Computed values

gaseous AlBr3(SMe2)⁻, doublet, in loosely held pieces, anion of: tribromo(dimethyl sulfide)aluminium; ωB97X-D3(BJ); smallest Al–Br separation 2.309 angstrom; distance between Al and S 2.213 angstrom
gaseous AlBr3(SMe2)⁺, doublet, cation of: tribromo(dimethyl sulfide)aluminium; ωB97X-D3(BJ); min. Al-Br distance (centre to ligand) 2.197 angstrom; max. central atom-ligand distance d(Al-Br) 2.330 angstrom; distance between Al and S 2.302 angstrom; minimum Br-Al-Br angle 77 degrees; largest Br–Al–Br bond angle 127 degrees; Br-Al-S bond angle (min.) 106 degrees